Simulation summary

| Compound | Case | Functional | Remark | s-channel spin population in the atom's projector augmented-wave sphere [electrons] | p-orbital spin population in the atom's PAW sphere [electrons] | d component of the site-projected spin magnetisation (PAW sphere) [electrons] |
|---|---|---|---|---|---|---|
| reduced-density amorphous InGaZnO<sub>4</sub> (ρ = 5.24 g cm⁻³) | Ga atom (neighbours O at 1.81, 1.87 and 1.89 Å; nearest metal Zn at 3.01 Å; 1.7 Å from the defect) with the most spin in its sphere at an O vacancy (charge +1; the missing O was bonded to 2 Ga and 1 Zn; nearest metals Ga at 1.7 Å, Ga at 1.8 Å, Zn at 3.3 Å, Ga at 3.9 Å and In at 3.9 Å) | HSE06 on r2SCAN geometries | a learned potential made the glass; this form is never the stable one in HSE06 | 0.099 | 0.105 | 0.007 |